Calculated properties

vdW-DF3-opt2 run on ordered Si1.5Ge0.5C3 (Cm) (remark: doubtful: it includes the strain energy of another functional's geometry) finished: mixing enthalpy with respect to C2/m Si2C3 and C2/m Ge2C3 = 2.243 meV atom⁻¹
rev-vdW-DF2 run on SiGeC3 (Cm) (remark: doubtful: the cell and its end members may not have kept one structure) finished: mixing enthalpy with respect to C2/m Si2C3 and C2/m Ge2C3 = 10.19 meV atom⁻¹